First-principles data

compound & space group & case & theory & remark & result \\
\hline
BaPPd & P$\bar{6}$m2 & (11$\bar{2}$0) slab, slab thickness = 10.4 Å & r2SCAN meta-GGA & - & surface energy σ 0.88 J m⁻² \\
inverse Heusler CoGeMn$_2$ & F$\bar{4}$3m & Fe substitutional on Ge ($\mathrm{Fe_{Ge}}$), 1/8 substitution & DFT (PBEsol) & doubtful & substitutional energy 0.94 eV \\
Au$_3$Cu$_7$ & C2/m & (100) slab, slab thickness = 13.3 Å & EAM (force field) & - & surface energy σ 1.64 J m⁻² \\
Al$_5$PRu$_6$ & Immm & neutral antisite Al on the Ru sublattice ($\mathrm{Al_{Ru}}$) (next to 6 Al, 2 P and 6 Ru), vs. pure elements, 24 atoms/cell & HSE06 hybrid DFT & doubtful: it includes the strain energy of another functional's geometry & formation enthalpy -0.26 eV \\
CoIr$_2$Mo & Cmcm & Rh substitutional on Co ($\mathrm{Rh_{Co}}$), 1/8 substitution & PET-OMat-S (machine-learned potential) & - & substitutional energy -0.21 eV \\
high-temperature BaGeO$_3$ & - & (100) slab, slab thickness = 9.1 Å & rigid-ion Morse (force field) & - & surface energy σ 1.01 J m⁻² \\
Ag$_4$Au$_5$ & I4/mmm & - & HSE06 hybrid DFT & - & DOS within ~0.2 eV of E$_F$ 0.227 states/eV per atom \\
As$_2$PS$_3$Y$_6$ & P$\bar{1}$ & neutral Y vacancy ($\mathrm{V_{Y}}$) (next to 3 As and 3 S), vs. pure elements, 36 atoms/cell & DFT (PBEsol) & - & formation enthalpy 3.17 eV \\
L10 MnPd & - & Bi substitutional on Mn ($\mathrm{Bi_{Mn}}$), 1/16 substitution & r2SCAN meta-GGA & - & substitutional energy 1.00 eV \\
Ag$_3$AuIn$_8$ & P422 & - & SG4 & - & ΔE$_f$ -0.09 eV/atom \\
full-Heusler HfNi$_2$Sn & - & (110) slab, slab thickness = 6.6 Å & DFT (PBEsol) & - & surface energy σ 1.72 J m⁻² \\
Ag$_2$AlCuSe$_4$ & I$\bar{4}$ & Mg substitutional on Cu ($\mathrm{Mg_{Cu}}$), 1/4 substitution & r2SCAN meta-GGA & - & DOS within ~0.4 eV of E$_F$ 0.585 states/eV per atom \\
Mg5Y & - & (101) film, about 13 Å thick ({301} on the underlying tetragonal axes) & MGGAC & - & DOS within ~0.2 eV of E$_F$ 0.633 states/eV per atom \\
Ag$_{12}$CuIn$_3$ & P4/mmm & neutral Ag vacancy ($\mathrm{V_{Ag}}$) (site 1 of 5), 32-atom simulation cell & HSE06 hybrid DFT & - & DOS within ~0.4 eV of E$_F$ 0.275 states/eV per atom \\
CdMgS$_2$ & Pmc2$_1$ & (010) slab, slab thickness = 14.1 Å & r2SCAN meta-GGA & - & ionisation energy 6.64 eV \\
Ga$_2$Mg$_3$N$_8$P$_2$Zn & P1 & - & r2SCAN+D3(BJ)-ATM & - & average volume per atom 10.8 Å³ per atom \\
Co$_3$CuNi$_4$ & P2/m & - & HSE06 hybrid DFT & - & magnetic moment per atom 1.11 Bohr magnetons per atom \\
KSTl & P2$_1$/m & neutral antisite Tl on the K sublattice ($\mathrm{Tl_{K}}$), 36-atom simulation cell & DFT (PBEsol) & - & computed largest spacing between adjacent energy levels near the Fermi level 1.506 eV; computed highest occupied to lowest unoccupied eigenvalue gap 1.506 eV \\
Al$_5$MnRh$_6$ & Cmmm & (010) slab, slab thickness = 12.6 Å & DFT-LDA & - & DOS within ~0.2 eV of E$_F$ 0.469 states/eV per atom; DOS spin polarization near E$_F$ 16.51 %; largest on-site spin moment 3.468 Bohr magnetons \\
Cu2HgSnTe4 & I-42m & W substituting for Sn, 1 in 4 & MACE-MPA-0 (machine-learned potential) & - & substitutional energy 2.37 eV \\
NaCl-type AsIn & - & Pt substitutional on In ($\mathrm{Pt_{In}}$), 1/16 substitution & r2SCAN meta-GGA & - & unit-cell edge length a 5.665 Å; average of the 6 shortest interatomic distances from the doping site 2.548 Å; relative change in mean atomic volume -1.002 % \\
Hf$_2$S$_4$Te$_2$Zr & P$\bar{3}$m1 & neutral antisite Te on the S sublattice ($\mathrm{Te_{S}}$) (next to 3 Hf), 36-atom simulation cell & r2SCAN+D3(BJ) & - & average outward breathing displacement of the defect's nearest neighbours 0.107 Å; maximum host-atom displacement 0.139 Å \\
Li6UO6 & R-3m & (10-11) surface, 15.5 Å film & PET-OMat-S (machine-learned potential) & - & surface energy σ 0.45 J m⁻² \\
Al$_2$Cu$_2$NbTa & Amm2 & neutral Nb vacancy ($\mathrm{V_{Nb}}$), vs. pure elements, 36 atoms/cell & DFT (PBEsol) & - & formation enthalpy 3.19 eV \\